CdS2Se3Zn4 (Imm2)
functional: DFT (r2SCAN)
unit-cell parameter a: 3.973 Å
b lattice parameter: 3.990 Å
unit-cell edge length c: 28.43 Å

V2CS2 (R-3m), Bi substituting for S, 1 in 14
functional: rVV10
energy of substitution: 1.1 eV

Ce4N2Se3, slab model of the (110) surface, about 8 Å thick, with S for the outermost Se
functional: DFT (PBEsol)
mean distance to the closest neighbouring atom: 2.421 Å
z_max − z_min of the atomic positions: 7.255 Å
substituent–host nearest-neighbor distance in the film: 2.780 Å

AgCuSr (P-6m2)
functional: hybrid DFT (HSE06)
remark: doubtful: it includes the strain energy of another functional's geometry
formation enthalpy: -0.1 eV atom⁻¹

Nb4Ru5Zn (P4/mmm)
functional: r2SCAN+D3(BJ)-ATM
DOS near EF (about ±0.2 eV): 0.940 states/eV per atom

Pb3Se2Te (P-3m1)
functional: DFT (r2SCAN)
cell volume per atom: 31 Å³ per atom

AgCuLiTaTe4 (P222)
functional: PET-OMat-S (machine-learned potential)
cell volume per atom: 32 Å³ per atom

C2GaMn4Zn (P-6m2)
functional: DFT (PBEsol)
remark: without LO-TO splitting
ω_max(Γ): 666 cm⁻¹